- clean (110) surface of molybdenum, C atom (bonded to H and 2 C, and to 2 Mo of the surface) of intact adsorbed CoCp2, coverage 0.89 per nm²: RPBE ΔSCF on r2SCAN+rVV10 geometries (remark: not checked against measurements; partly dissociated, with a bond stretched by over 18%) core-level C 1s binding-energy shift (relative to C bonded to 4 H in gaseous CH4, after adding the adsorbate-free surface's work function) -2.24 eV